PET-MAD-S 1.6 (machine-learned potential) run on LiPdIn2 (Fm-3m) finished: lowest optical phonon frequency at Γ (imaginary shown as negative) = 114.9 cm^-1
PBEsol run on C40 MoSi2 finished: lowest optical phonon frequency at Γ (imaginary shown as negative) = 193.3 cm^-1
PET-OMAD-S (machine-learned potential) run on ordered In0.5Ga0.5N (P3m1, no. 156) finished: lowest optical phonon frequency at Γ (imaginary shown as negative) = 100.3 cm^-1
PBEsol run on Sr2PbZrO6 (P4/mmm) finished: lowest optical phonon frequency at Γ (imaginary shown as negative) = -87.78 cm^-1